{"formula": "bare AlN(10-10)", "case": "ordered monolayer of the phosphonic acid C6H6F9O3P (R-PO(OH)2 → RPO3H* + H*, R = 1H,1H,2H,2H-perfluorohexyl, H* on a surface anion), 3.24 molecules per nm², 1 per cell", "xc": "rev-vdW-DF2", "remark": "this kind of calculation missed its lab check; protons moved, so the layer isn't quite the equation's product", "monolayer height, measured from the uncoated surface's highest atom to the molecules' highest atom with H omitted [Å]": 9.8}
{"formula": "Ru(dmpd)2* → Ru(CH₃C(CH)CHC(CH₂)CH₃)(dmpd)* + H* on Ru(0001) + 7.5 CO/nm²", "case": "1.59 nm² cell, dmpd: 2,4-dimethylpentadienyl", "xc": "harmonic transition-state theory on r2SCAN+rVV10//rev-vdW-DF2", "remark": "the same calculation in rev-vdW-DF2 missed its lab check on clean surfaces' barriers; any barrier to entering the layer is left out; may be too fast, as any rise to the separated fragments isn't counted", "log10 of the reactive sticking coefficient at 300 °C, neglecting site blocking by the layer": 0.0}
{"formula": "bare Ge(100) slab with p(2×2) dimer buckling", "case": "C atom (bonded to 3 H and C) of intact adsorbed BuSH, coverage 0.78 per nm²", "xc": "PBEsol ΔSCF on r2SCAN+rVV10 geometries", "remark": "its lab check passed, but had no case like this", "C 1s core-level binding energy (CLBE, from the surface's pre-adsorption vacuum level, aligned to one measured peak) [eV]": 289.54}
{"formula": "pristine monoclinic HfO₂(-111)", "case": "surface O atom (bonded to 2 Hf, and to Sn of the adsorbate; 0.1 Å above the adsorbate-free surface's top heavy atom) beside the adsorbed product of the step Sn(NMe2)4 → Sn(NMe2)3* + NMe2*, coverage 0.76 per nm²", "xc": "r2SCAN+rVV10", "remark": "the product may have lower forms", "minimum bond distance r_min(O–Hf) [Å]": 2.11, "maximum O–Hf bond length [Å]": 2.18, "O(surface)-Sn(adsorbate) bond distance [Å]": 1.98}
{"formula": "diamond cubic silicon", "sg": "Fd-3m", "case": "C_Si–C_Si pair, net spin 0 μB at charge 0 and 1 μB at charge -1", "xc": "HISS", "remark": "the spin is unsure; may be a broken-symmetry spin state; the pair isn't bound at some charges; such values missed their lab check", "energy released on relaxing charge state 0 from the equilibrium geometry of charge state -1 to its own [eV]": 0.15, "mean number of phonons emitted (Huang–Rhys factor) on relaxing in charge state 0 from the charge -1 geometry": 3.9, "effective phonon frequency ħΩ for charge state 0 in the 0/-1 configuration coordinate diagram [meV]": 38, "energy released on relaxing charge state -1 from the equilibrium geometry of charge state 0 to its own [eV]": 0.14, "mean number of phonons emitted (Huang–Rhys factor) on relaxing in charge state -1 from the charge 0 geometry": 3.7, "effective phonon frequency ħΩ for charge state -1 in the 0/-1 configuration coordinate diagram [meV]": 39}
{"formula": "HfZrO4", "sg": "Pc", "case": "F on O's site next to Si on Hf's site, polar orthorhombic phase, Hf and Zr in alternate (001) planes, charge 0, spin 1/2, on the O site with 2 Hf and 1 Zr at a mean 2.11 Å, about C1 symmetry, nucleus: O with 1 Si at 1.68 Å, 1 Hf at 2.17 Å and 1 Zr at 2.37 Å, 1.68 Å from the atom with the most spin", "xc": "HSE", "remark": "this charge is never the stable one", "¹⁷O A-tensor eigenvalue of smallest magnitude [MHz]": -66.8, "¹⁷O principal hyperfine coupling constant (middle by magnitude) [MHz]": -67.7, "largest-magnitude principal value of the ¹⁷O hyperfine tensor [MHz]": -100, "core-polarisation term of the isotropic ¹⁷O HFCC [MHz]": 7.44}
{"formula": "(0001) surface of β-Si₃N₄ bearing 6.0 F and 6.0 NH per nm²", "case": "recoil ejection of H from the surface, kick 50° from the outward normal at a random open azimuth to the H atom, which has 1 H-N bond to the surface and lies 0.45 Å below the highest atom, 1.50 nm² cell at 0 K, one trajectory after a recoil of 7.674 eV", "xc": "r2SCAN molecular dynamics", "normal kinetic energy of the H atom at 2.5 fs [eV]": 1.15, "normal kinetic energy of the H atom at 14.07 fs [eV]": 0.03, "normal kinetic energy of the H atom at 23.62 fs [eV]": 0.35, "normal kinetic energy of the H atom at 29.57 fs [eV]": 0.46, "normal kinetic energy of the H atom at 34.5 fs [eV]": 0.58, "normal kinetic energy of the H atom at 39.26 fs [eV]": 0.58}
{"formula": "reaction Co(iPr-dad)2* → Co(CH3CH(CH3)NCHCNCH(CH3)CH3)(iPr-dad)* + H* on Co/Si-terminated CoSi(100) precovered with 5.1 Cl per nm²", "case": "1.56 nm² cell, iPr-dad: 1,4-diisopropyl-1,4-diazabutadiene", "xc": "rev-vdW-DF2", "remark": "the barrier may be far too high, as the path may not begin at the reactant's lowest pose", "C–H distance in the transition state, breaking bond [Å]": 1.70, "imaginary frequency of the transition state (magnitude, rigid slab) [cm-1]": 642, "net charge on the adsorbate at the saddle point (Bader partitioning) [e]": 0.73, "ZPE correction to the forward barrier [eV]": -0.16}
{"formula": "BAs (F-43m) at 3.12% Sn occupancy of the B site (1.1×10²¹ Sn atoms per cm³)", "case": "periodic array of neutral dopants, at the undoped r2SCAN lattice, no spin-orbit coupling", "xc": "HSE06 on r2SCAN geometries", "remark": "this method missed its lab check", "E_F relative to the VB edge [eV]": 1.961, "optical effective mass of the conduction electrons [m_e]": 0.378, "bare free-carrier plasmon energy [eV]": 2.04}
{"formula": "cation–anion codoped Pca2₁ HfO₂ (Sc on 6.25% of cation sites, H on 3.12% of anion sites)", "case": "stress-free, one quasi-random Hf30Sc2O62H2 cell, single domain, axis 1 the long one and 3 along the polarization as counted from fluorite", "xc": "HSE", "remark": "not checked against measurements", "elastic stiffness constant C11 [GPa]": 373, "elastic stiffness constant C22 [GPa]": 409, "elastic stiffness constant C33 [GPa]": 408, "elastic stiffness constant C23 [GPa]": 130, "elastic stiffness constant C13 [GPa]": 105, "elastic stiffness constant C12 [GPa]": 140}
{"formula": "aqueous reaction C2H8O2Si2 (SMILES C[Si]1(C)O[SiH2]O1) + H2O → Si(OH)(CH3)2(OSiH2OH)", "case": "undissociated molecules at 1 mol/L in pure water, no explicit solvent", "xc": "ωB97M-V/C-PCM//B3LYP-D4", "remark": "checked against only a few measurements", "Gibbs free energy of reaction at 25 °C [kJ mol⁻¹]": -83.6}
{"formula": "solution-phase reaction H₂O + AlCl₂(SbH₂)(H₂O) → AlCl₂(OH)(H₂O) + SbH₃ (solvent: water)", "case": "undissociated molecules at 1 mol/L in pure water, no explicit solvent", "xc": "ωB97M-V/C-PCM//B3LYP-D4", "remark": "checked against only a few measurements", "Gibbs free energy of reaction at 25 °C [kJ mol⁻¹]": -85.9}
{"formula": "the reaction Al(C2H5)2Cl* → Al(C2H5)Cl* + C2H5* on Al-terminated D023-ZrAl3(110)", "xc": "rev-vdW-DF2", "remark": "this method missed its lab check; no saddle was found on the path", "energy barrier of the proposed pathway from the adsorbed reactant [eV]": 0.00, "highest energy on the proposed pathway, relative to the vapor-phase reactant [eV]": -1.64}
{"formula": "cubic diamond (carbon)", "case": "S_C–O_C pair, charge +1, spin 1/2, about Cs symmetry, nucleus: C with 4 C at 1.50 to 1.56 Å, 1.5 Å from the atom with the most spin", "xc": "r2SCAN on HSE06 geometries", "remark": "in a test radical the isotropic part was over 25% off the all-electron value", "¹³C isotropic hyperfine parameter a_iso [MHz]": -17.5, "b(¹³C) (where A∥ = a + 2b) [MHz]": 0.80}
{"formula": "wurtzite-type Al₀.₇₅Y₀.₂₅N(0001) capacitor with C-terminated TaC(111) electrodes at zero bias", "case": "8 cation planes thick, ordered alloy with zigzag chains of the rarer cation, rock-salt TaC strained to fit the film, abrupt single-domain model", "xc": "TASK on r2SCAN+rVV10 geometries", "remark": "not checked against measurements; the electrode is strained by up to 6.2%", "electric field across the film thickness (negative when opposing the polarisation) [MV/cm]": 5.9}
{"formula": "the gas-phase ligand exchange RuOF4 + Al(CH3)2Cl → RuOClF3 + Al(CH3)2F", "xc": "transition-state theory with Eckart tunneling on PW6B95-D3(BJ)//ωB97X-D3(BJ)", "remark": "not checked against measurements; overstated, as the saddle lies below the reactants", "decadic logarithm of the reaction rate constant in cm³ per molecule per second at 100 °C in the high-pressure limit": -9.8, "decadic logarithm of the reaction rate constant in cm³ per molecule per second at 200 °C in the high-pressure limit": -10.6, "decadic logarithm of the reaction rate constant in cm³ per molecule per second at 300 °C in the high-pressure limit": -11.2, "decadic logarithm of the reaction rate constant in cm³ per molecule per second at 400 °C in the high-pressure limit": -11.7}